First-principles data

When In6P4AsSb (P3m1, no. 156) is calculated with LAK (remark: doubtful: it includes the strain energy of another functional's geometry), the formation energy is -0.4 eV per atom.
We ran DFT-LDA on TaW2Ge6 (C222) (remark: doubtful: it includes the strain energy of another functional's geometry) and found that its formation energy is -0.1 eV per atom.
When Cu2ZrAs2 (P-3m1, no. 164) is calculated with WC, the formation energy is -0.5 eV per atom.
When In2Ga5Sb7 (I-4m2, no. 119) is calculated with GGA-PBEsol, the formation energy is -0.1 eV per atom.
We ran GGA-PBEsol on In4GaAlNP5 (Cm, no. 8) and found that its formation energy is -0.2 eV per atom.
We ran DFT-LDA on CoAu2AgIn (P3m1) (remark: doubtful: it includes the strain energy of another functional's geometry) and found that its formation energy is 0.2 eV per atom.
When TlGaPBi (Cc, no. 9) is calculated with r²SCAN+D3(BJ), the formation energy is 0.0 eV per atom.
When La2NiO2 (I4/mmm) is calculated with r²SCAN (remark: doubtful: the cell's symmetry or starting geometry may have kept it from a lower structure), the formation energy is -2.3 eV per atom.